DFT results

formula	symmetry	case	functional	remark	result	measured
Na3ClBr2	P-3m1	-	DD-r2SCANH	-	calculated energy band gap 7.4 eV	-
Sc2RhZn3	#166	-	PBEsol	without LO-TO splitting	maximum zone-center phonon frequency (no LO-TO splitting) 299 cm^-1	-
wurtzite InN	-	-1.5% equibiaxial strain in (10-10)	r2SCAN	doubtful: the gap is so narrow that the bands may be crossed or inverted	calculated smallest direct gap 0.092 eV	unstrained InN (P63mc): band gap = 0.7 eV (300 K, direct)
SrCaHgF6	Imm2	-	PBEsol	-	heat of formation -3.1 eV per atom	-
FrAu2CuSe2	#12	[010] axis strained uniaxially by +1%	r2SCAN	-	length of lattice vector a 9.157 Å; b 6.623 Å; lattice parameter c 6.462 Å; calculated density 7.154 g/cc; mean nearest-neighbor separation 2.584 Å; shortest Fr–neighbor distance in the first coordination shell 3.719 Å	-
Hg2CdZnTe4	#82	-	LDA	doubtful: it includes the strain energy of another functional's geometry	heat of formation -0.2 eV per atom	-
Pt3Mg2Cu	#164	-	HSE06	without LO-TO splitting	maximum zone-center phonon frequency (no LO-TO splitting) 335 cm^-1	-
Pb2TiNbO6	#123	(001) in-plane biaxial strain of +2%, no out-of-plane cell relaxation	r2SCAN+rVV10+SOC	-	density of electronic states g(E) within roughly 0.2 eV on either side of the Fermi level 0.310 states/eV per atom; E_strained − E_unstrained 13.96 meV atom⁻¹; average in-plane stress (σxx + σyy)/2 (tensile > 0) 8.257 GPa	-